When [Zr(C3H6NO3)(OH)3(H2O)] (solvent: water) (distorted octahedral, singlet, ligand bound by 1 amine N and 1 carboxyl O, protonated at alcohol O; ligand, in any protonation state: L-serinate) is calculated with ωB97M-V/SMD//B3LYP-D4 with no outer waters, the Wiberg bond order from Zr to the ligand's carboxyl O is 0.47, the Wiberg bond order from Zr to the ligand's amine N is 0.31, the lowest Wiberg bond order from Zr to hydroxide is 0.85, the highest Wiberg bond order from Zr to hydroxide is 0.86 and the Wiberg bond order from Zr to water is 0.29.